Simulation summary

| formula | symmetry | system | functional | remark | substitution energy [eV] |
|---|---|---|---|---|---|
| VIr3 | Pm-3m | Pd substituting for Ir, 1 in 24 | vdW-DF-cx | doubtful: it includes the strain energy of another functional's geometry | 0.61 |
| Ag4BiSb | F-43m | Si substituting for Bi, 1 in 4 | hybrid DFT (HSE06) | doubtful: it includes the strain energy of another functional's geometry | 1.11 |
| AuSn₃Sb₂ | I4/mmm, no. 139 | substitutional germanium impurity at the tin site (Ge_{Sn}) (next to 4 Au and 2 Sb), 1/15 substitution | optB88-vdW | doubtful: it includes the strain energy of another functional's geometry | 0.66 |
| TiNiSnS₃ | - | substitutional arsenic impurity at the tin site (As_{Sn}) in a sheet, 1/6 substitution | DFT (r2SCAN) | - | -0.21 |
| Pb₄CdSe₂Te₃ | Cm, no. 8 | substitutional sulfur impurity at the selenium site (S_{Se}) (next to 3 Cd and 3 Pb), 1/6 substitution | DFT (r2SCAN) | - | 0.09 |
| SrGa2Al6 | P4/mmm | Ni substituting for Al (site 2 of 3), 1 in 24 | DFT-PBEsol | doubtful | -0.58 |
| BaZn₂GeSi | I4mm, no. 107 | substitutional strontium impurity at the barium site (Sr_{Ba}), 1/5 substitution | DFT-PBEsol | - | 0.14 |
| Sn8Ge3Si5 | Pm | Bi substituting for Sn (site 7 of 8), 1 in 16 | DFT (r2SCAN) | - | 0.73 |
| Ti₅Sn₃ | P6₃/mcm, no. 193 | substitutional manganese impurity at the tin site (Mn_{Sn}), 1/12 substitution | DFT-PBEsol | - | 1.32 |
| stannite-type Cu₂ZnSiTe₄ | - | substitutional arsenic impurity at the zinc site (As_{Zn}), 1/4 substitution | DFT (r2SCAN) | - | 2.46 |
| Ba₂Pd₄SnSb₃ | C222, no. 21 | substitutional platinum impurity at the palladium site (Pt_{Pd}) (site 2 of 3), 1/12 substitution | BEEF-vdW | doubtful: it includes the strain energy of another functional's geometry | 0.03 |
| CsCl-type IrAl | - | substitutional vanadium impurity at the iridium site, 1/16 substitution | hybrid DFT (HSE06) | - | 0.60 |
| Sc₅Si₃ | P6₃/mcm, no. 193 | substitutional tantalum impurity at the scandium site (Ta_{Sc}) (8-fold site), 1/30 substitution | DFT-PBEsol | - | 0.58 |
| A15 Nb3Pt | Pm-3n | Y substituting for Nb, 1 in 24 | r2SCAN+D3(BJ)-ATM | - | 0.69 |
| GaSBr | Pmn2₁, no. 31 | substitutional aluminum impurity at the gallium site (Al_{Ga}), 1/8 substitution | MACE-MPA-0+D3(BJ) (machine-learned potential) | - | -0.94 |
| LiSc2RuO6 | P21/c | Ti substituting for Sc, 1 in 8 | PET-OMat-S (machine-learned potential) | not the ground state | 0.46 |